Calculated properties

| Crystal | Space group | System | Theory | Result |
|---|---|---|---|---|
| C2HgN2S2 | C2/m, No. 12 | at a pressure of 1 GPa | DD-RSH-CAM | calculated lowest direct band-gap energy E_dir 4.671 eV |
| Sn3Ge8C | P3m1, No. 156 | - | HISS | average DOS within approximately ±0.4 eV of the Fermi level 0.101 states/eV per atom |